When Ir3In2Al [P4/mmm] (+3.6% biaxial strain in the (001) plane) is calculated with PBEsol, the N(E) within ~0.2 eV of EF is 0.339 states/eV per atom, the total energy per atom referenced to zero strain is 28.66 meV atom⁻¹ and the mean in-plane normal stress in the tension-positive convention is 6.962 GPa.
We ran SCAN on orthorhombic ZrGe (zirconium monogermanide) [Cmcm, #63] (-3% (001) biaxial strain) and found that its computed energy band gap is 0.00 eV. In the lab, unstrained ZrGe (Pnma) shows a band gap of 0 eV (metallic, no gap).
When tetragonal Cs2MoF5 [P4/mmm, #123] is calculated with PBEsol+DMFT (remark: not the ground state), the largest paramagnetic-state d-shell local moment at long times is 2.854 Bohr magnetons and the maximum instantaneous local moment of a d shell is 2.949 Bohr magnetons.
When BaCrF6 [R-3m] (-1% biaxial strain in the (0001) plane) is calculated with LDA, the magnetic moment is 0.25 μB per atom.
When tetragonal MgMnCo4Au2N2 [I4/mmm, #139] is calculated with HISS, the magnetic moment is 1.19 μB per atom.
We ran GW (G₀W₀@HSE06) on Ga3BP4 [R3m] (-1% uniaxial strain along [0001]) and found that its computed energy band gap is 1.80 eV.
When trigonal AgSb2 [P-3m1, #164] (with the lattice vectors of CdSb2) is calculated with HSE06, the computed energy band gap is 0.00 eV.
We ran LDA on Tl2Ag2SeTe [P-6m2] and found that its formation energy is -0.12 eV atom⁻¹.
When K4IBrCl2F4 [Amm2] (-3% biaxial strain in the (001) plane) is calculated with r²SCAN, the a is 5.247 Å, the lattice parameter b is 5.249 Å, the lattice constant c is 20.68 Å, the calculated density is 2.974 g/cm^3, the mean NN distance is 2.437 Å and the shortest Cl–neighbor distance in the first coordination shell is 2.213 Å.
We ran SCAN0 on NaInPbO4 [I-4] and found that its computed energy band gap is 3.38 eV.
We ran PBEsol+DMFT on Ge2MnSe4 [R-3m] and found that its largest paramagnetic-state d-shell local moment at long times is 3.851 Bohr magnetons and its maximum instantaneous local moment of a d shell is 3.985 Bohr magnetons.
We ran LDA on monoclinic Cu2GaS3 [Cm, #8] and found that its N(E) within ~0.4 eV of EF is 0.496 states/eV per atom.
When orthorhombic palladium monosilicide is calculated with HSE03, the computed energy band gap is 0.00 eV. Experimentally, it has a band gap of 0 eV (B31, a metal, no gap).
When monoclinic SbAlB2P4 [Pm, #6] (with the lattice vectors of GaAlB2P4) is calculated with PBEsol, the N(E) within ~0.2 eV of EF is 0.294 states/eV per atom.
We ran PBEsol on tetragonal Ca2Ni3P4 [P-4m2, #115] and found that its elastic stiffness c33 is 217.3 GPa, its elastic stiffness c44 is 83.62 GPa, its Poisson's ratio (Hill) is 0.243, its aggregate compressional wave velocity VP is 6.853 km/s, its S-wave velocity of the polycrystalline material is 3.993 km/s and its Debye temperature derived from elastic moduli is 535.0 K.
When triclinic ZnTiO3 (zinc metatitanate) [P-1, #2] is calculated with r²SCAN, the a is 5.459 Å, the lattice parameter b is 5.493 Å, the lattice constant c is 5.725 Å, the calculated density is 3.795 g/cm^3 and the mean NN distance is 1.846 Å. Experiment gives ZnTiO3 (R-3) a density of 5.12 g/cm³ (298 K).
We ran PBEsol on Mg3Cd3SeTe5 [P3m1] and found that its elastic stiffness c13 is 27.62 GPa, its elastic stiffness c33 is 63.13 GPa, its elastic stiffness c44 is 10.69 GPa, its Poisson's ratio (Hill) is 0.356, its aggregate compressional wave velocity VP is 3.433 km/s and its S-wave velocity of the polycrystalline material is 1.623 km/s.
When orthorhombic Mg3MnFe2Pt6 [Cmmm, #65] is calculated with HSE06 (remark: not the ground state), the average volume per atom is 15.2 Å3/atom.
When tetragonal AuGaTe2 [I-42d, #122] (uniaxially strained by +2.4% along [110]) is calculated with PBEsol, the minimum optical phonon frequency ω_min at the Γ point (imaginary modes negative) is 22.41 cm^-1.
We ran optB88-vdW on D1a WNi4 (uniaxially strained by +2% along [100]) and found that its computed energy band gap is 0.00 eV.
We ran HSE06+D3(BJ) on Hf2TiSe4S2 [C2/m] (remark: doubtful: it includes the strain energy of another functional's geometry) and found that its formation energy is -1.54 eV atom⁻¹.
When triclinic BaAg2GeSSe3 [P1, #1] is calculated with PBEsol (remark: without LO-TO splitting), the ω_max(Γ) is 361 cm^-1.
We ran HSE12 on trigonal Sn3PtS6Se2 [P3m1, #156] (uniaxial ε_[11-20] = +2.4%, ε⊥ = 0) and found that its computed energy band gap is 1.03 eV.
We ran SevenNet-0 (machine-learned potential) on tetragonal Ru2CO [I41/amd, #141] and found that its average volume per atom is 10.6 Å3/atom.
We ran r²SCAN on ZrTa2Ge2Si4 [C222] and found that its average volume per atom is 15.6 Å3/atom.
We ran PBEsol on monoclinic BeCdSe2 [Cm, #8] (at 1 gigapascals) and found that its minimum optical phonon frequency ω_min at the Γ point (imaginary modes negative) is 36.57 cm^-1, its average electronic part of the relative permittivity is 7.023 and its mean long-wavelength refractive index is 2.650.
We ran N12 on hexagonal CaYPt4Zn2 [P-6m2, #187] and found that its average volume per atom is 18.5 Å3/atom.
When rhombohedral Al5N2As2Sb [R3m, #160] is calculated with PBEsol, the minimum optical phonon frequency ω_min at the Γ point (imaginary modes negative) is 32.93 cm^-1.
We ran r²SCAN on tetragonal Cu4Sn [I4/m, #87] (-1.6% (001) biaxial strain) and found that its a is 5.851 Å, its lattice constant c is 3.890 Å, its calculated density is 9.301 g/cm^3, its mean NN distance is 2.526 Å, its shortest Sn–neighbor distance in the first coordination shell is 2.637 Å and its longest Sn bond length in the first coordination shell is 2.704 Å.
We ran HSE06 on monoclinic SrCaTi2SnO8 [Cm, #8] (remark: without LO-TO splitting) and found that its ω_max(Γ) is 695 cm^-1.
We ran SevenNet-l3i5+D3(BJ) (machine-learned potential) on monoclinic Sr4ZnCdBi4 [Cm, #8] (remark: doubtful: it relaxed to a cell whose proportions differ from the given one's by over 8%) and found that its B0 is 29 GPa.
We ran PET-OMAD-S (machine-learned potential) on hexagonal YZnGa [P63mc, #186] and found that its average volume per atom is 19.3 Å3/atom.